Simulation summary

Ni2Co2AsP3 (Pmm2); GGA-PBEsol; N(E) within ~0.4 eV of EF: 0.567 states/eV per atom
Al2Ga3InP6 (C2); r²SCAN; formation enthalpy: -0.56 eV/atom
Zn3MgO4 (P3m1); GGA-PBEsol; length of lattice vector a: 3.249 Å; cell parameter along the c axis: 10.35 Å
wurtzite SiGe; GGA-PBEsol; formation enthalpy: 0.04 eV/atom